Calculated properties

* CuCoNiO4 (Pnma): PBE+U mean atomic volume 10.6 A^3/atom
* Ag2TaNbO6 (C2): PBEsol mean atomic volume 16.0 A^3/atom